Relaxed structures from a DFT study of these cases:
- an O vacancy with added 2 H near the interface of amorphous Al2O3 on ZnO(11-20)
- an O vacancy near the interface of amorphous Al2O3 on ZnO(11-20)

They can include metastable forms and reference structures, such as a clean host or a free molecule. Learned potentials proposed many of the starting structures, and made any amorphous part.

A periodic cell (Al50H2O138Zn64, charge +4), relaxed in r2SCAN:
254
Lattice="11.2082 0 0 0 10.4233 0 0 0 24.4161" pbc="T T T"
Zn 7.539 2.691 0.234
O 3.899 7.157 0.519
O 9.662 1.782 0.558
O 7.56 4.628 0.603
Zn 3.803 5.157 0.609
O 7.557 10.066 0.587
Zn 9.545 10.245 0.602
O 3.773 2.095 0.835
Zn 1.849 2.617 0.762
O 1.84 4.617 0.772
Zn 1.975 7.927 0.804
Zn 7.613 7.969 0.846
O 1.988 9.83 0.766
Zn 3.73 0.09 0.944
O 9.442 7.307 0.875
Zn 9.286 5.281 1.013
O 6.724 2.095 2.164
Zn 10.345 2.528 2.243
Zn 6.639 5.185 2.185
Zn 4.81 7.791 2.245
Zn 6.718 0.142 2.288
O 4.733 4.644 2.261
O 6.658 7.175 2.336
O 4.88 9.784 2.316
O 10.388 9.784 2.333
Zn 1.036 10.407 2.326
O 1.034 1.968 2.37
Zn 4.878 2.68 2.383
O 10.409 4.521 2.394
O 1.109 7.175 2.445
Zn 1.039 5.223 2.495
Zn 10.478 7.833 2.452
Zn 7.623 2.617 3.819
O 3.913 1.951 3.941
O 9.48 1.957 3.925
O 7.594 4.584 3.872
Zn 3.892 5.21 3.938
O 3.901 7.185 3.902
Zn 7.628 7.79 3.9
O 7.63 9.774 3.853
Zn 3.907 10.391 3.923
Zn 9.489 10.405 3.946
Zn 2.035 2.555 3.952
O 2.044 4.532 4.011
Zn 9.462 5.16 4.009
O 9.489 7.141 4.024
Zn 2.047 7.827 4.018
O 2.035 9.794 3.96
O 6.724 1.949 5.498
Zn 4.851 2.57 5.543
Zn 10.449 2.561 5.509
Zn 6.703 5.149 5.501
O 6.694 7.125 5.513
Zn 4.842 7.771 5.516
O 4.862 9.747 5.524
Zn 6.714 10.399 5.451
O 1.105 1.935 5.596
O 4.835 4.544 5.557
O 10.45 4.538 5.607
Zn 1.114 5.154 5.612
O 1.11 7.134 5.634
Zn 10.458 7.763 5.593
O 10.449 9.735 5.559
Zn 1.097 10.385 5.557
Zn 7.663 7.761 7.021
Zn 7.692 2.548 7.078
O 7.678 4.519 7.133
O 7.702 9.726 7.06
Zn 3.893 10.373 7.089
O 3.932 1.923 7.187
O 9.551 1.908 7.179
Zn 2.064 2.542 7.178
O 2.075 4.513 7.223
Zn 3.938 5.146 7.183
Zn 9.542 5.141 7.219
O 3.964 7.122 7.187
Zn 2.115 7.756 7.178
O 2.039 9.729 7.184
Zn 9.563 10.36 7.173
O 9.524 7.135 7.288
Zn 6.691 10.405 8.545
Zn 10.51 2.539 8.736
Zn 6.736 5.08 8.728
O 6.743 7.07 8.717
Zn 10.646 7.745 8.746
O 4.88 9.728 8.668
O 6.773 1.919 8.765
Zn 4.889 2.527 8.767
O 4.877 4.498 8.836
Zn 1.179 5.094 8.838
Zn 4.89 7.765 8.785
O 10.495 9.705 8.843
Zn 1.171 10.368 8.8
O 1.169 1.917 8.876
O 10.5 4.511 8.856
O 1.229 7.082 8.859
Zn 8.117 7.666 9.794
O 7.762 9.58 10.128
Zn 4.067 10.331 10.346
O 9.558 1.893 10.402
Zn 2.202 2.519 10.418
Zn 7.685 2.526 10.353
O 7.692 4.531 10.389
O 4.018 7.077 10.449
Zn 2.181 7.746 10.39
O 2.167 9.712 10.396
Zn 9.598 10.362 10.442
O 4.066 1.888 10.468
O 2.143 4.503 10.472
Zn 9.603 5.012 10.51
Zn 4.018 5.114 10.464
O 9.722 7.04 10.524
H 6.957 9.533 10.719
O 5.449 9.422 11.458
Zn 10.701 2.345 11.875
H 6.976 7.605 11.915
Zn 10.62 7.832 12.022
O 1.352 1.843 12.142
O 6.812 1.967 12.125
Zn 4.851 2.525 12.146
O 10.634 4.348 12.088
Zn 6.894 5.004 12.102
Zn 1.249 5.131 12.092
Zn 4.645 7.866 12.132
O 10.561 9.801 12.103
Zn 1.345 10.304 12.066
O 4.966 4.549 12.217
O 1.268 7.173 12.215
O 7.027 6.974 12.647
Zn 6.394 0.086 12.669
O 8.271 4.222 13.244
O 2.827 9.386 13.189
O 7.973 9.468 13.201
O 9.374 1.573 13.427
O 3.664 1.668 13.486
Al 7.847 2.536 13.486
O 2.441 4.287 13.452
O 3.762 6.811 13.492
Al 2.275 7.763 13.582
Al 2.124 2.536 13.717
Al 4.033 5.055 13.721
Al 9.595 10.12 13.696
Al 10.035 4.349 13.819
O 9.789 7.822 13.941
Al 7.982 7.851 13.911
Al 3.763 0.074 14.22
O 0.441 2.969 14.302
O 0.109 5.5 14.412
O 5.481 10.154 14.429
O 11.139 0.176 14.595
O 6.852 2.012 14.827
Al 10.419 1.85 14.954
O 4.903 4.261 15.01
O 1.207 8.108 15.001
Al 10.964 7.069 15.056
O 9.5 3.492 15.305
Al 6.867 0.291 15.426
Al 1.31 4.387 15.364
O 7.567 7.268 15.492
O 8.651 10.335 15.49
O 2.603 0.198 15.63
O 2.439 2.902 15.734
Al 1.006 9.785 15.735
O 2.735 5.515 15.806
Al 6.128 3.2 15.959
O 4.951 7.724 16.332
O 6.943 4.79 16.417
Al 3.68 4.066 16.487
Al 6.179 6.401 16.583
O 10.289 6.714 16.618
O 10.335 1.649 16.712
O 4.665 2.534 16.838
Al 3.195 1.449 16.913
O 0.396 4.371 16.941
Al 8.678 7.319 16.893
Al 10.108 3.391 16.984
Al 3.466 6.747 17.032
Al 9.495 0.045 17.132
O 6.365 10.388 17.058
O 11.173 9.609 17.187
O 7.261 2.553 17.345
O 4.702 5.45 17.484
Al 5.053 9.093 17.681
O 1.782 6.853 17.786
O 8.82 8.812 17.804
O 3.92 0.009 17.862
Al 7.507 4.192 17.971
Al 0.26 5.927 18.038
O 7.308 6.822 17.985
O 9.255 4.403 18.195
Al 7.008 1.12 18.313
O 2.093 1.498 18.379
O 2.972 3.942 18.357
O 3.969 7.843 18.5
O 8.696 0.708 18.629
Al 11.132 8.96 18.883
Al 1.424 3.04 19.024
Al 4.543 4.498 19.03
Al 7.606 8.287 19.025
O 10.655 7.232 19.145
Al 2.826 0.112 19.243
Al 2.441 7.664 19.237
O 6.147 9.235 19.206
O 10.903 2.449 19.305
O 6.282 4.105 19.25
O 1.652 9.214 19.324
O 0.583 4.759 19.463
Al 10.03 3.97 19.831
O 6.298 1.476 19.983
Al 9.725 1.268 20.068
O 10.418 9.945 20.157
O 8.662 2.795 20.25
Al 7.001 3.109 20.622
O 2.137 6.675 20.559
O 8.153 7.766 20.569
Al 5.694 10.306 20.569
O 4.06 4.788 20.69
Al 9.775 6.968 20.729
O 3.899 10.311 20.687
O 1.903 3.051 20.777
Al 2.173 4.874 20.788
O 9.527 5.229 20.972
O 6.818 4.421 21.804
O 11.024 7.701 21.783
O 10.15 1.187 21.91
O 6.653 9.655 21.883
O 1.376 0.191 21.984
Al 10.879 9.925 21.95
Al 5.204 5.106 22.058
O 5.412 6.864 22.128
Al 1.667 1.995 22.16
Al 1.554 7.143 22.224
Al 7.074 7.786 22.181
O 1.742 5.298 22.431
Al 3.106 10.128 22.39
Al 8.635 4.949 22.605
O 2.894 8.295 22.571
O 3.293 1.586 22.716
O 8.491 6.811 22.797
O 8.735 3.245 23.003
Al 10.108 2.273 23.329
O 0.665 2.779 23.431
O 4.543 4.186 23.439
Al 4.548 7.93 23.431
O 10.147 9.266 23.45
O 6.114 1.589 23.604
Al 10.185 7.418 23.608
O 4.507 9.818 23.579
Al 6.346 10.175 23.634
Al 4.543 2.411 23.664
O 10.245 5.287 23.655
Al 0.778 5.101 23.849
O 6.356 8.232 23.839
O 0.808 7.009 23.961

A periodic cell (Al50H2O138Zn64, charge +4), relaxed in r2SCAN:
254
Lattice="11.2082 0 0 0 10.4233 0 0 0 24.4161" pbc="T T T"
Zn 7.547 2.719 0.243
O 9.668 1.814 0.529
O 3.909 7.191 0.514
O 7.57 4.644 0.624
Zn 3.822 5.193 0.6
O 7.568 10.086 0.614
Zn 9.559 10.271 0.582
O 1.856 4.646 0.712
O 2.001 9.868 0.733
O 3.79 2.132 0.847
Zn 1.869 2.658 0.755
O 9.466 7.325 0.848
Zn 1.974 7.956 0.758
Zn 7.635 7.981 0.849
Zn 3.741 0.125 0.976
Zn 9.306 5.3 0.976
O 6.731 2.115 2.175
Zn 10.349 2.554 2.228
Zn 6.649 5.215 2.199
Zn 4.818 7.822 2.245
Zn 1.048 0.007 2.307
Zn 6.728 0.165 2.322
O 1.04 1.994 2.345
O 4.738 4.676 2.257
O 6.668 7.208 2.34
O 4.883 9.816 2.348
O 10.394 9.815 2.319
Zn 4.89 2.712 2.402
O 10.42 4.547 2.367
Zn 1.049 5.255 2.445
O 1.123 7.208 2.408
Zn 10.488 7.86 2.431
Zn 7.627 2.644 3.834
Zn 9.494 0.011 3.937
O 9.486 1.985 3.91
Zn 2.031 2.584 3.942
O 7.594 4.612 3.882
Zn 3.885 5.24 3.933
O 3.905 7.217 3.898
Zn 7.629 7.819 3.915
O 7.629 9.806 3.899
O 3.912 1.98 3.95
O 2.035 4.564 3.979
Zn 9.467 5.187 3.983
O 9.491 7.169 3.989
Zn 2.048 7.855 3.993
O 2.038 9.825 3.95
Zn 3.914 10.42 3.969
Zn 6.712 0.005 5.507
O 6.719 1.978 5.506
Zn 10.445 2.584 5.51
Zn 6.692 5.184 5.504
O 6.687 7.162 5.525
Zn 4.835 7.804 5.517
O 1.105 1.962 5.584
Zn 4.845 2.599 5.558
O 4.821 4.577 5.557
O 10.442 4.561 5.585
Zn 1.104 5.181 5.588
O 1.105 7.164 5.602
Zn 10.451 7.793 5.565
O 4.854 9.781 5.59
O 10.446 9.771 5.558
Zn 1.104 10.411 5.559
Zn 7.652 7.79 7.048
Zn 7.669 2.578 7.1
O 7.646 4.553 7.142
O 7.66 9.76 7.149
O 3.935 1.947 7.203
O 9.532 1.943 7.175
Zn 2.063 2.567 7.173
O 2.055 4.541 7.207
Zn 3.913 5.183 7.18
Zn 9.518 5.164 7.193
O 3.936 7.165 7.179
O 9.506 7.154 7.221
Zn 2.078 7.788 7.165
O 2.056 9.764 7.191
Zn 3.921 10.397 7.186
Zn 9.53 10.396 7.159
Zn 10.488 2.562 8.749
Zn 6.695 5.144 8.725
O 6.699 7.136 8.73
Zn 10.571 7.771 8.714
Zn 6.713 10.411 8.696
O 6.766 1.942 8.788
Zn 4.886 2.577 8.782
O 10.466 4.534 8.831
O 4.837 4.551 8.84
Zn 1.143 5.117 8.823
O 1.17 7.103 8.818
Zn 4.844 7.808 8.769
O 10.462 9.737 8.81
Zn 1.122 10.397 8.775
O 1.149 1.945 8.851
O 4.863 9.782 8.87
Zn 7.971 7.772 9.913
Zn 7.721 2.609 10.343
Zn 3.828 0.018 10.413
O 9.572 1.92 10.434
O 3.992 1.98 10.449
Zn 2.116 2.578 10.427
O 7.647 4.591 10.366
O 3.964 7.116 10.423
O 9.654 7.093 10.425
Zn 2.073 7.727 10.384
O 7.744 9.642 10.373
O 2.016 9.692 10.401
Zn 9.615 10.394 10.425
O 2.067 4.561 10.491
Zn 3.965 5.122 10.485
Zn 9.555 5.078 10.464
Zn 6.502 10.302 11.666
O 6.725 1.762 11.951
Zn 10.658 2.405 11.973
Zn 10.555 7.729 11.986
O 1.321 1.806 12.114
Zn 4.836 2.504 12.14
O 10.473 4.369 12.091
Zn 6.934 4.965 12.149
Zn 4.413 7.947 12.068
H 8.154 8.967 12.128
O 10.45 9.685 12.125
O 4.775 9.785 12.099
Zn 1.191 10.272 12.098
O 4.981 4.583 12.201
Zn 1.12 5.062 12.163
O 1.175 7.119 12.203
O 8.502 6.166 13.04
O 8.03 3.775 13.13
O 7.917 9.088 13.069
O 2.551 9.353 13.247
O 9.288 1.351 13.45
Al 7.693 2.146 13.392
O 2.433 4.197 13.39
O 3.655 6.778 13.414
O 3.71 1.6 13.479
Al 2.152 7.699 13.591
Al 2.158 2.435 13.72
Al 9.523 4.678 13.651
Al 3.984 5.03 13.695
Al 9.66 9.948 13.836
Al 8.256 7.553 14.005
Al 3.874 10.334 13.968
O 9.94 8.093 14.241
O 0.51 2.846 14.297
O 0.038 5.523 14.353
O 11.152 0.175 14.632
O 6.679 1.77 14.78
Al 10.375 1.889 14.847
O 5.325 9.704 14.771
O 4.883 4.205 14.96
O 9.508 3.62 15.145
O 1.294 8.031 15.142
Al 11.034 7.044 15.167
Al 1.211 4.31 15.258
H 5.036 8.136 15.301
Al 6.74 0.088 15.444
O 8.529 10.145 15.437
O 7.553 7.224 15.542
O 2.658 0.153 15.645
O 2.445 2.861 15.722
O 2.68 5.437 15.691
Al 1.063 9.789 15.731
O 4.872 7.302 15.827
Al 6.091 3.099 15.882
Al 3.651 4.029 16.427
O 6.933 4.694 16.373
Al 6.181 6.272 16.539
O 10.126 1.693 16.597
O 10.258 6.652 16.675
O 4.655 2.547 16.846
Al 10.039 3.463 16.828
Al 3.383 6.687 16.816
Al 3.151 1.453 16.858
O 0.382 4.341 16.903
Al 8.655 7.301 16.944
Al 9.45 0.029 17.079
O 11.142 9.636 17.169
O 6.391 10.336 17.163
O 7.26 2.479 17.268
O 4.661 5.47 17.437
O 1.8 6.806 17.728
O 8.775 8.798 17.827
Al 7.49 4.095 17.925
Al 5.047 9.359 17.888
O 3.957 0.232 18.031
Al 0.259 5.92 18.018
O 7.21 6.831 17.977
O 9.222 4.382 18.137
O 3.963 7.966 18.084
O 1.985 1.518 18.317
O 2.943 3.96 18.331
Al 7.046 1.144 18.351
O 8.712 0.69 18.632
Al 11.161 8.995 18.865
Al 1.385 3.067 18.971
Al 4.535 4.472 18.965
Al 7.55 8.278 19.036
O 10.693 7.264 19.126
Al 2.52 7.702 19.084
O 6.27 4.066 19.197
Al 2.756 0.247 19.314
O 10.898 2.462 19.34
O 1.708 9.236 19.252
O 6.084 9.21 19.346
O 0.574 4.782 19.432
Al 10.006 3.978 19.782
O 6.311 1.49 20.005
Al 9.732 1.278 20.06
O 10.465 9.972 20.15
O 8.638 2.809 20.207
O 2.258 6.741 20.458
Al 6.994 3.141 20.617
O 4.094 4.807 20.634
O 8.159 7.787 20.563
O 1.94 3.071 20.72
Al 2.21 4.911 20.689
Al 9.793 6.999 20.691
O 3.881 10.372 20.733
Al 5.682 10.368 20.661
O 9.521 5.257 20.917
O 11.049 7.72 21.743
O 6.821 4.474 21.764
O 10.121 1.201 21.907
O 6.684 9.699 21.926
Al 10.888 9.96 21.941
O 1.381 0.251 21.952
Al 5.204 5.147 22.025
Al 1.679 2.062 22.131
O 5.415 6.907 22.114
Al 1.588 7.177 22.146
Al 7.087 7.818 22.19
O 1.738 5.341 22.321
Al 3.093 10.173 22.431
Al 8.65 4.987 22.558
O 2.902 8.335 22.562
O 3.28 1.635 22.745
O 8.501 6.836 22.785
O 8.724 3.287 22.974
Al 10.099 2.316 23.3
O 0.654 2.863 23.377
O 4.551 4.224 23.413
Al 4.557 7.964 23.431
O 10.178 9.278 23.437
O 6.119 1.619 23.611
O 10.261 5.318 23.607
Al 10.22 7.425 23.583
O 4.516 9.852 23.595
Al 4.553 2.452 23.674
Al 6.357 10.202 23.67
Al 0.8 5.097 23.763
O 0.842 7.016 23.905
O 6.363 8.251 23.851

A periodic cell (Al50H2O138Zn64, charge +4), relaxed in r2SCAN:
254
Lattice="11.2082 0 0 0 10.4233 0 0 0 24.4161" pbc="T T T"
Zn 7.514 2.718 0.246
O 9.624 1.823 0.543
O 3.878 7.188 0.532
O 7.548 4.67 0.564
Zn 3.787 5.194 0.619
O 7.54 10.086 0.595
Zn 9.53 10.276 0.587
O 1.826 4.642 0.718
O 1.98 9.876 0.696
Zn 1.86 2.662 0.775
Zn 1.942 7.957 0.75
O 3.777 2.126 0.872
O 9.432 7.323 0.853
Zn 7.607 7.992 0.851
Zn 3.72 0.12 0.994
Zn 9.279 5.304 1.003
O 6.734 2.129 2.156
Zn 10.342 2.556 2.231
Zn 6.644 5.224 2.171
Zn 1.04 0.005 2.294
Zn 6.722 0.175 2.313
O 4.737 4.681 2.253
O 6.66 7.212 2.347
Zn 4.809 7.823 2.251
O 4.882 9.817 2.34
O 10.388 9.818 2.306
O 1.029 1.99 2.353
Zn 4.891 2.721 2.407
O 10.412 4.55 2.367
O 1.112 7.218 2.41
Zn 10.474 7.864 2.427
Zn 1.038 5.265 2.456
Zn 7.637 2.654 3.823
Zn 9.503 0.015 3.938
O 3.918 1.987 3.948
O 9.49 1.99 3.914
Zn 2.037 2.589 3.942
O 7.599 4.623 3.85
Zn 3.892 5.246 3.935
O 3.907 7.221 3.904
Zn 7.634 7.827 3.918
O 2.043 9.831 3.927
O 7.639 9.812 3.867
Zn 3.918 0.005 3.962
O 2.042 4.568 3.972
Zn 9.472 5.194 3.994
O 9.497 7.175 3.994
Zn 2.052 7.861 3.992
Zn 6.738 0.014 5.488
O 6.741 1.99 5.49
Zn 4.869 2.608 5.547
Zn 10.464 2.587 5.509
O 4.844 4.585 5.542
Zn 6.715 5.196 5.49
O 6.713 7.172 5.538
Zn 4.861 7.811 5.513
O 10.47 9.777 5.541
O 1.124 1.967 5.584
O 10.464 4.565 5.576
Zn 1.124 5.186 5.593
O 1.128 7.168 5.606
Zn 10.472 7.801 5.564
O 4.88 9.786 5.554
Zn 1.124 10.416 5.552
Zn 7.708 2.592 7.081
O 7.681 4.567 7.113
Zn 7.688 7.803 7.067
O 7.702 9.772 7.095
O 9.568 1.948 7.175
O 3.96 1.954 7.186
Zn 2.088 2.573 7.172
O 2.086 4.548 7.205
Zn 3.943 5.192 7.169
Zn 9.552 5.174 7.192
O 3.974 7.17 7.18
O 9.546 7.161 7.222
Zn 2.115 7.795 7.162
O 2.091 9.769 7.17
Zn 3.953 10.403 7.15
Zn 9.57 10.398 7.162
Zn 6.77 0.02 8.663
Zn 4.936 2.596 8.743
Zn 6.757 5.157 8.716
Zn 4.93 7.801 8.749
Zn 10.613 7.775 8.714
O 6.805 1.979 8.761
Zn 10.525 2.567 8.753
O 10.508 4.543 8.82
O 4.887 4.569 8.817
Zn 1.181 5.123 8.828
O 1.219 7.11 8.824
O 6.785 7.145 8.771
O 10.54 9.741 8.79
O 4.923 9.77 8.784
Zn 1.189 10.403 8.776
O 1.192 1.953 8.856
Zn 8.047 7.847 9.966
O 7.813 9.724 10.204
Zn 3.969 0.033 10.328
O 7.691 4.574 10.342
O 9.632 1.935 10.437
O 4.039 1.993 10.411
Zn 2.161 2.581 10.431
Zn 7.761 2.574 10.352
O 4.03 7.096 10.413
Zn 2.15 7.743 10.364
O 2.146 9.704 10.382
Zn 9.668 10.399 10.411
O 2.112 4.568 10.5
Zn 4.007 5.102 10.457
Zn 9.592 5.084 10.454
O 9.726 7.1 10.451
Zn 6.852 10.13 11.83
O 6.772 1.69 11.948
Zn 10.694 7.823 11.929
Zn 10.711 2.406 11.989
Zn 4.476 7.936 12.026
O 4.956 9.77 11.986
O 1.396 1.824 12.132
Zn 4.926 2.468 12.079
O 10.522 4.386 12.076
Zn 6.977 4.976 12.113
O 10.618 9.763 12.072
Zn 1.337 10.297 12.079
O 5.025 4.563 12.2
Zn 1.159 5.075 12.168
O 1.301 7.14 12.224
O 8.089 3.757 13.035
O 8.453 6.138 13.067
O 8.061 9.239 13.052
O 2.731 9.36 13.24
O 9.329 1.38 13.437
Al 7.724 2.155 13.37
O 2.468 4.198 13.417
O 3.788 1.592 13.459
O 3.791 6.803 13.511
Al 9.538 4.678 13.618
Al 2.24 7.741 13.627
Al 4.204 10.307 13.63
Al 4.036 4.989 13.668
Al 8.337 7.686 13.747
Al 9.678 9.975 13.724
Al 2.207 2.41 13.757
O 10.017 8.094 14.125
O 0.52 2.84 14.289
O 0.043 5.52 14.332
O 11.136 0.161 14.649
O 5.529 9.746 14.623
O 6.701 1.87 14.781
Al 10.393 1.867 14.859
H 4.689 7.257 14.912
O 4.875 4.276 15.042
O 9.487 3.631 15.12
Al 11.034 7.051 15.123
O 1.313 8.033 15.144
Al 1.185 4.313 15.243
Al 6.802 0.19 15.434
O 7.517 7.491 15.354
H 6.781 8.139 15.384
O 8.557 10.233 15.508
O 2.428 2.852 15.728
O 2.619 5.433 15.75
Al 1.022 9.793 15.792
O 2.558 0.137 15.863
Al 6.056 3.109 15.924
O 4.821 7.217 15.883
Al 3.578 4.018 16.469
O 6.919 4.7 16.479
O 10.151 1.742 16.628
O 10.148 6.689 16.595
Al 5.962 6.115 16.748
Al 10.013 3.507 16.794
Al 3.091 1.436 16.937
O 4.615 2.576 16.903
O 0.334 4.399 16.88
Al 3.261 6.68 16.864
Al 8.587 7.401 16.881
Al 9.446 0.086 17.101
O 6.321 10.335 17.124
O 11.085 9.629 17.21
O 7.208 2.435 17.289
O 4.528 5.44 17.577
O 1.707 6.822 17.771
O 7.094 6.962 17.848
O 8.733 8.825 17.848
Al 4.973 9.386 17.865
Al 7.491 3.998 18.007
Al 0.176 5.911 18.032
O 9.207 4.38 18.146
O 3.892 7.982 18.065
O 3.959 0.291 18.16
Al 6.971 1.097 18.375
O 1.915 1.49 18.395
O 2.86 3.899 18.377
O 8.656 0.695 18.651
Al 11.094 8.974 18.89
Al 1.323 3.029 19.04
Al 4.458 4.349 19.03
Al 7.492 8.319 19.024
O 10.601 7.239 19.127
Al 2.469 7.706 19.117
O 6.221 4.042 19.23
O 1.646 9.222 19.303
O 6.029 9.245 19.327
Al 2.696 0.234 19.384
O 10.849 2.442 19.415
O 0.517 4.765 19.445
Al 9.968 3.968 19.808
O 6.254 1.482 20.04
Al 9.666 1.266 20.087
O 8.567 2.815 20.18
O 10.391 9.951 20.173
O 2.232 6.724 20.479
O 8.063 7.738 20.532
Al 6.943 3.12 20.674
O 4.037 4.755 20.678
Al 2.156 4.899 20.713
Al 9.712 6.976 20.717
Al 5.609 10.359 20.678
O 1.888 3.067 20.77
O 3.818 10.347 20.798
O 9.462 5.233 20.942
O 10.998 7.699 21.744
O 6.768 4.474 21.793
O 10.055 1.188 21.926
O 6.636 9.677 21.918
O 1.324 0.247 21.972
Al 10.836 9.956 21.954
Al 5.149 5.136 22.052
O 5.356 6.897 22.121
Al 1.625 2.053 22.17
Al 1.534 7.164 22.165
Al 7.033 7.803 22.185
O 1.681 5.333 22.337
Al 3.028 10.159 22.49
Al 8.592 4.976 22.601
O 2.845 8.32 22.597
O 3.218 1.623 22.795
O 8.477 6.847 22.761
O 8.663 3.258 22.952
Al 10.049 2.313 23.311
O 0.597 2.868 23.397
O 4.506 4.213 23.438
Al 4.517 7.956 23.446
O 10.143 9.271 23.448
O 6.078 1.611 23.592
O 10.207 5.295 23.621
Al 10.179 7.422 23.589
O 4.483 9.838 23.609
Al 4.514 2.442 23.691
Al 6.321 10.192 23.663
Al 0.747 5.075 23.778
O 0.788 7.003 23.92
O 6.33 8.235 23.851
